Computed values

gaseous SiHBr3, name: tribromosilane
functional: ωB97M-V//ωB97X-D3(BJ)
Br(4p) character of the hole left by vertical ionisation: 100 %
r.m.s. radius of the orbital that loses an electron on vertical ionisation: 2.4 angstrom